{"compound": "amorphous InGaZnO₄", "system": "In atom (bonded to 5 O; 3.45 Å from the defect) at an O vacancy (charge 0; the missing O was bonded to 2 Ga and 1 Zn; nearest metals Ga at 1.4 Å, Ga at 1.5 Å, Zn at 2.8 Å, In at 2.9 Å and In at 3.4 Å)", "method": "r²SCAN", "remark": "such values missed their lab check, which had only other elements; a learned potential made the glass; includes a lasting rearrangement of the glass", "quadrupole coupling C_Q of ¹¹⁵In [MHz]": -131, "field-gradient asymmetry η": 0.55}